NiCo2Mo3Si3 (P3m1), uniaxially strained by +1% along [1-100] / DFT-HSE06 / density of states within about 0.2 eV of the Fermi level: 0.410 states/eV per atom / energy relative to the unstrained cell: 0.195 meV/atom / uniaxial stress, positive in tension: 0.769 GPa
GaMgLa (P6_3/mmc) / r²SCAN+D3(BJ) / density of states within about 0.2 eV of the Fermi level: 0.604 states/eV per atom
WC-type molybdenum monocarbide, (0001) in-plane biaxial strain of +0.75% / DFT (LDA) / density of states within about 0.2 eV of the Fermi level: 0.211 states/eV per atom / mean Fermi velocity: 5.782 10⁵ m/s / energy relative to the unstrained cell: 2.695 meV/atom / mean in-plane stress, positive in tension: 6.079 GPa
AlNiBa2 (R3m), constrained to the Ba2PtAl lattice / DFT-PBEsol / density of states within about 0.2 eV of the Fermi level: 1.068 states/eV per atom / mean Fermi velocity: 2.708 10⁵ m/s
Al3Au3Zr2Sc (Amm2) / DFT-PBEsol / density of states within about 0.2 eV of the Fermi level: 0.412 states/eV per atom
dimanganese nitride (Pnnm) / WC / density of states within about 0.2 eV of the Fermi level: 0.654 states/eV per atom / spin polarisation near the Fermi level: -14.53 % / largest spin moment on one atom: 2.198 μB; vs observed: Mn2N (orthorhombic, Pbcn): ordered moment = 1.6 μB (for Mn, 120 K)
RbRuS2 (C2/c), at 4.5 GPa / DFT (LDA) (remark: doubtful: the average over energy may be far from the value at the Fermi level itself, and can even change the other way) / density of states within about 0.2 eV of the Fermi level: 0.541 states/eV per atom
Co4PtNi4 (I4/mmm), +2.4% uniaxial strain along [100], other dimensions held / DFT-r2SCAN / density of states within about 0.2 eV of the Fermi level: 0.873 states/eV per atom / spin polarisation near the Fermi level: -67.31 % / largest spin moment on one atom: 1.990 μB / energy relative to the unstrained cell: 6.889 meV/atom / uniaxial stress, positive in tension: 8.010 GPa
NbTa5C3 (P31m) / r²SCAN+D3(BJ)+SOC / density of states within about 0.2 eV of the Fermi level: 0.212 states/eV per atom
epsilon-SnCu3 (Pmmn), shear strain of +4.5% between the [010] and [100] directions / DFT-r2SCAN / density of states within about 0.2 eV of the Fermi level: 0.256 states/eV per atom / energy relative to the unstrained cell: 5.692 meV/atom / shear stress: 2.782 GPa
AlSrB2O6 (R-3), at 4 gigapascals / r²SCAN+rVV10 / density of states within about 0.2 eV of the Fermi level: 0.774 states/eV per atom
In3Au4La (P4/mmm) / DFT (LDA) / density of states within about 0.2 eV of the Fermi level: 0.503 states/eV per atom
dihafnium nitride (P4_2/mnm) / DFT-HSE06 / density of states within about 0.2 eV of the Fermi level: 0.346 states/eV per atom
In2MgSiSe6 (R-3) / DFT-PBEsol / density of states within about 0.2 eV of the Fermi level: 0.060 states/eV per atom
NiZr4 (I4/mmm) / DFT (LDA) / density of states within about 0.2 eV of the Fermi level: 1.103 states/eV per atom
Y5C (R-3m), uniaxial ε_[1-100] = +2.4%, ε⊥ = 0 / DFT-PBEsol / density of states within about 0.2 eV of the Fermi level: 1.122 states/eV per atom / energy relative to the unstrained cell: 4.514 meV/atom / uniaxial stress, positive in tension: 2.405 GPa
Cu3Au5 (I4mm), at 2 gigapascals / BLYP / density of states within about 0.2 eV of the Fermi level: 0.269 states/eV per atom
Al4CuPtEu2 (Amm2) / DFT-r2SCAN / density of states within about 0.2 eV of the Fermi level: 1.148 states/eV per atom / spin polarisation near the Fermi level: 61.98 % / shear modulus (Hill average): 40.62 GPa / Young's modulus (Hill average): 100.1 GPa / largest spin moment on one atom: 6.854 μB / Poisson's ratio (Hill average): 0.232
Ti2NbS2Se4 (P3m1) / DFT (LDA) / density of states within about 0.2 eV of the Fermi level: 0.518 states/eV per atom
Ni7V (Fm-3m), (001) in-plane biaxial strain of +1% / DFT (LDA) / density of states within about 0.2 eV of the Fermi level: 1.341 states/eV per atom / spin polarisation near the Fermi level: -21.33 % / largest spin moment on one atom: 0.318 μB
RuTa (Cmcm), constrained to the TaCu lattice / OFR2 / density of states within about 0.2 eV of the Fermi level: 1.034 states/eV per atom
Ir2MnMo (P4/mmm) / DFT-r2SCAN (remark: doubtful) / density of states within about 0.2 eV of the Fermi level: 0.680 states/eV per atom / mean Fermi velocity: 4.539 10⁵ m/s / spin polarisation near the Fermi level: -9.69 % / largest spin moment on one atom: 2.989 μB
CoCuCsS2 (I-4m2) / optB86b-vdW / density of states within about 0.2 eV of the Fermi level: 0.812 states/eV per atom / spin polarisation near the Fermi level: -47.91 % / largest spin moment on one atom: 1.858 μB
Hf3Zr3PtSb2 (P-62m), +2% biaxial strain in the (0001) plane / DFT-HSE06 / density of states within about 0.2 eV of the Fermi level: 0.389 states/eV per atom / mean in-plane stress, positive in tension: 4.740 GPa
RuCr4 (I4/m), (100) in-plane biaxial strain of -3% / DFT-PBEsol / density of states within about 0.2 eV of the Fermi level: 1.112 states/eV per atom / energy relative to the unstrained cell: 32.59 meV/atom / mean in-plane stress, positive in tension: -15.39 GPa
PtRu2W (Amm2), (001) in-plane biaxial strain of -3% / DFT-HSE06 / density of states within about 0.2 eV of the Fermi level: 0.421 states/eV per atom
InNi2AgSb (P3m1) / DFT-PBEsol / density of states within about 0.2 eV of the Fermi level: 0.359 states/eV per atom / shear modulus (Hill average): 49.09 GPa / Young's modulus (Hill average): 129.9 GPa / elastic constant C11: 193.8 GPa / elastic constant C12: 111.1 GPa / elastic constant C13: 77.01 GPa
AlCuPtSc (F-43m) / DFT-PBEsol / density of states within about 0.2 eV of the Fermi level: 0.474 states/eV per atom / mean Fermi velocity: 5.563 10⁵ m/s / shear modulus (Hill average): 39.60 GPa / Young's modulus (Hill average): 109.0 GPa / elastic constant C11: 177.3 GPa / elastic constant C12: 130.6 GPa
Ce2FeGe4 (Amm2) / AM05+U / density of states within about 0.2 eV of the Fermi level: 1.569 states/eV per atom / spin polarisation near the Fermi level: -22.37 % / largest spin moment on one atom: 0.821 μB
Ni2CaAs2 (P4/nmm), (001) in-plane biaxial strain of -3% / DFT-r2SCAN (remark: doubtful: the k-mesh, or the interpolation on it, may be too coarse) / density of states within about 0.2 eV of the Fermi level: 0.559 states/eV per atom
CoUP2 (P4/nmm), uniaxially strained by +2% along [001] / DFT-PBEsol / density of states within about 0.2 eV of the Fermi level: 1.621 states/eV per atom / spin polarisation near the Fermi level: 53.13 % / largest spin moment on one atom: 1.350 μB / energy relative to the unstrained cell: 1.603 meV/atom / uniaxial stress, positive in tension: 1.804 GPa
tin(II) selenide (Pm-3m) / DFT-PBEsol / density of states within about 0.2 eV of the Fermi level: 0.508 states/eV per atom / mean Fermi velocity: 7.620 10⁵ m/s